PBE0-D3(BJ)/SMD//B3LYP-D4 gives Si–O bond cleavage in SiF<sub>3</sub>-OSi(OSiH<sub>3</sub>)<sub>3</sub> (a cluster model of SiO<sub>2</sub>) by H<sub>3</sub>PO<sub>4</sub> in aqueous solution (3 extra explicit H2O, [etchant] = 1 M, associative pathway) (remark: this method missed its lab check; in ωB97M-V/SMD it lies below a neighboring minimum, so is no barrier from that side) a relative Gibbs energy of TS1 (Si-O formation, 25 °C, separated reactants taken as zero) of 19.9 kJ/mol and a Gibbs free energy change from the isolated reactants to the second transition state (hydrogen transfer) at 25 °C of 34.8 kJ/mol.

LC-ωPBE-D3(BJ)/SMD//B3LYP-D4 predicts that aqueous-phase scission by H<sub>3</sub>PO<sub>4</sub> of the In–O linkage in the [In(OH)<sub>3</sub>–OSi(OH)<sub>3</sub>]⁻ cluster representing a silicate of indium (3 additional explicit waters, etchant concentration 1 mol/L, via initial coordination of the entering group to the metal) (remark: this method missed its lab check; no saddle was found, so a constrained structure stands in for it; includes the metal's uptake of water; the metal may hold too few waters; forms with a further bridge, which can be much lower, were left out) has a relative Gibbs energy of TS1 (In-O formation, 25 °C, separated reactants taken as zero) of -30.9 kJ/mol.

r2SCAN-D4/SMD//B3LYP-D4 gives the Si-Si cleavage reaction between F⁻(aq) and the SiH<sub>2</sub>F-SiH<sub>3</sub> cluster model of silicon (3 extra explicit H2O, [etchant] = 1 M, associative pathway) (remark: this method missed its lab check; no saddle was found, so a constrained structure stands in for it) a relative Gibbs energy of TS1 (Si-F formation, 25 °C, separated reactants taken as zero) of 29.1 kJ/mol and a G(TS3, Si-O forming) − G(separated reactants) at 25 °C of 69.2 kJ/mol.

r2SCAN-D4/SMD//B3LYP-D4 gives the aqueous oxidation of the Si-Si bond of SiH(OSiH3)2-SiH3 (a cluster model of silicon's native oxide) by H2O2 (stepwise oxidation mechanism, 3 additional explicit waters, etchant concentration 1 mol/L) (remark: this method missed its lab check; in ωB97M-V/SMD it lies below a neighboring minimum, so is no barrier from that side) a free energy of TS1 (Si–O formation with H transfer) relative to the isolated reactants at 25 °C of 51.4 kJ/mol.

PBE0-D3(BJ)/SMD//B3LYP-D4 predicts that the reaction in which H<sub>3</sub>PO<sub>4</sub> cleaves the Si–O bond of the borosilicate glass model fragment SiF<sub>3</sub>-OB(OH)<sub>2</sub> in an aqueous medium (3 extra explicit H2O, [etchant] = 1 M, associative pathway) (remark: this method missed its lab check; in ωB97M-V/SMD it lies below a neighboring minimum, so is no barrier from that side) has a relative Gibbs energy of TS1 (Si-O formation, 25 °C, separated reactants taken as zero) of 29.6 kJ/mol, a free energy of the H-transfer transition state TS3 relative to the isolated reactants at 25 °C of 11.9 kJ/mol, a Gibbs free energy of the fourth transition state (H transfer) relative to the separated reactants at 25 °C of 25.2 kJ/mol and a Gibbs energy of the fifth transition state relative to the separated reactants (Si-O breaks and H transfer, 25 °C) of 28.5 kJ/mol.

ωB97M-V/SMD//B3LYP-D4 gives the aqueous cleavage of the Sn-O bond of Sn(OH)2F-OSn(OH)3 (a cluster model of SnO2) by HF with H3O⁺ (3 further explicit waters, etchant at 1 mol/L, its parts already together, a path on which the metal first binds the new group) (remark: this method missed its lab check; the vibrations don't confirm a saddle; includes the metal's uptake of water; the metal may hold too few waters; forms with a further bridge, which can be much lower, were left out) a G(TS1) − ΣG(isolated reactants) at 25 °C (Sn–F bond formation and 2 H transfers) of -91.6 kJ/mol.

PBE0-D3(BJ)/SMD//B3LYP-D4 predicts that Si–Br bond cleavage in SiH<sub>3</sub>-Br by HF<sub>2</sub>⁻ in aqueous solution (3 extra explicit H2O, [etchant] = 1 M, associative pathway) (remark: this method missed its lab check; no saddle was found, so a constrained structure stands in for it; in ωB97M-V/SMD it lies below a neighboring minimum, so is no barrier from that side) has a relative Gibbs energy of TS1 (Si-F formation, 25 °C, separated reactants taken as zero) of 27.2 kJ/mol.

DLPNO-CCSD(T)/CBS//B3LYP-D4 plus ωB97M-V/SMD solvation predicts that the splitting of SiH<sub>3</sub>-OH at its Si-O bond by HF with water as the solvent (3 extra explicit H2O, [etchant] = 1 M, associative pathway) (remark: this method missed its lab check; in ωB97M-V/SMD it lies below a neighboring minimum, so is no barrier from that side) has a G(TS1) − ΣG(isolated reactants) at 25 °C (Si–F bond formation and 2 H transfers) of 65.8 kJ/mol and a G<sub>rel</sub> of the 2nd TS (2 H transfers, T = 25 °C, zero at isolated reactants) of 63.5 kJ/mol.

DLPNO-CCSD(T)/CBS//B3LYP-D4 plus ωB97M-V/SMD solvation predicts that the aqueous-phase reaction of HF with SiH(SiH<sub>3</sub>)(OH)-SiH<sub>3</sub> (Si cluster model) that breaks the Si-Si bond (3 extra explicit H2O, [etchant] = 1 M, associative pathway) (remark: this method missed its lab check; in ωB97M-V/SMD it lies below a neighboring minimum, so is no barrier from that side) has a G(TS1) − ΣG(isolated reactants) at 25 °C (Si–F bond formation and 2 H transfers) of 74.9 kJ/mol.

PBE0-D3(BJ)/SMD//B3LYP-D4 gives the aqueous cleavage of the Si-Ge bond of SiH(GeH3)2-GeH3 (a cluster model of SiGe) by water (3 further explicit waters, in pure water, associative path) (remark: this method missed its lab check; in ωB97M-V/SMD it lies below a neighboring minimum, so is no barrier from that side) a G(TS1) − ΣG(isolated reactants) at 25 °C (Si–O bond formation and 2 H transfers) of 111.3 kJ/mol and a ΔG‡(TS2) with respect to the separated reactants for Si–Ge bond scission at 25 °C of 120.0 kJ/mol.

r2SCAN-D4/SMD//B3LYP-D4 predicts that the aqueous oxidation of the Si-C bond of Si(OH)3-CH2SiH3 (a cluster model of SiC or SiCO) by H2O2 with F⁻ (3 further explicit waters, etchant at 1 mol/L, its parts already together, multistep oxidation) (remark: this method missed its lab check; in ωB97M-V/SMD it lies below a neighboring minimum, so is no barrier from that side) has a free energy of TS1 (Si–O formation with H transfer) relative to the isolated reactants at 25 °C of 64.1 kJ/mol.

ωB97M-V/SMD//B3LYP-D4 gives peracetic acid (PAA) oxidation of the Si–Si bond of the Si model cluster SiH<sub>2</sub>(OH)–SiH(SiH<sub>3</sub>)<sub>2</sub> in aqueous solution (stepwise oxidation mechanism, 3 additional explicit waters, etchant concentration 1 mol/L) (remark: this method missed its lab check; in ωB97M-V/SMD it lies below a neighboring minimum, so is no barrier from that side) a free energy of TS1 (Si–O formation with H transfer) relative to the isolated reactants at 25 °C of 66.7 kJ/mol and a Gibbs free energy change from the isolated reactants to the second transition state (hydrogen transfer) at 25 °C of 67.4 kJ/mol.

LC-ωPBE-D3(BJ)/SMD//B3LYP-D4 gives the aqueous cleavage of the Si-Si bond of SiH-Si across the dimer of a nine-atom cage cut from Si(100) and capped with H (a cluster model of silicon) by HF (microsolvated by 3 additional H2O, c(etchant) = 1 mol/L, direct path without an adduct) (remark: this method missed its lab check; no saddle was found, so a constrained structure stands in for it) a Gibbs energy of the first transition state relative to the separated reactants (Si-F forms, Si-Si breaks and 2 H transfers, 25 °C) of 115.8 kJ/mol.

ωB97M-V/SMD//B3LYP-D4 predicts that aqueous-phase Ge–H bond breaking induced by HF<sub>2</sub>⁻ in the Ge(SiH<sub>3</sub>)F<sub>2</sub>–H cluster representing SiGe (3 extra explicit H2O, [etchant] = 1 M, associative pathway) (remark: this method missed its lab check; no saddle was found, so a constrained structure stands in for it) has a relative Gibbs energy of TS1 (Ge-F formation, 25 °C, separated reactants taken as zero) of 10.8 kJ/mol.

ωB97M-V/SMD//B3LYP-D4 predicts that the aqueous cleavage of the Si-O bond of Si(C3H7)(OH)2-OSiH3 (a cluster model of a low-k film or a silane's monolayer) by water (3 further explicit waters, in pure water, associative path) (remark: this method missed its lab check; in ωB97M-V/SMD it lies below a neighboring minimum, so is no barrier from that side) has a G(TS1) − ΣG(isolated reactants) at 25 °C (Si–O bond formation and 2 H transfers) of 105.0 kJ/mol.

r2SCAN-D4/SMD//B3LYP-D4 predicts that the aqueous oxidation of the Ge-H bond of GeF3-H by peracetic acid (3 further explicit waters, etchant at 1 mol/L, multistep oxidation) (remark: this method missed its lab check; no saddle was found, so a constrained structure stands in for it; in ωB97M-V/SMD it lies below a neighboring minimum, so is no barrier from that side) has a free energy of TS1 (Ge–O formation with H transfer) relative to the isolated reactants at 25 °C of 30.7 kJ/mol.